Computed values

At the revTPSS level, cubic gold (Au) (space group Fm-3m) shows a formation energy of 0.00 eV per atom.
At the r2SCAN meta-GGA level, tetragonal CuIn2AsTe2 (space group I-4m2) (remark: without scattering by electrons) shows a lattice thermal conductivity along a at 300 K by the Boltzmann equation in r2SCAN of 9.71 W/(m K), a lattice thermal conductivity along b at 300 K by the Boltzmann equation in r2SCAN of 9.71 W/(m K), a lattice thermal conductivity along c at 300 K by the Boltzmann equation in r2SCAN of 6.70 W/(m K), a mean lattice thermal conductivity with one isotope of each element at 300 K by the Boltzmann equation in r2SCAN of 8.80 W/(m K) and a lattice thermal conductivity in its best direction at 300 K by the Boltzmann equation in r2SCAN of 9.71 W/(m K).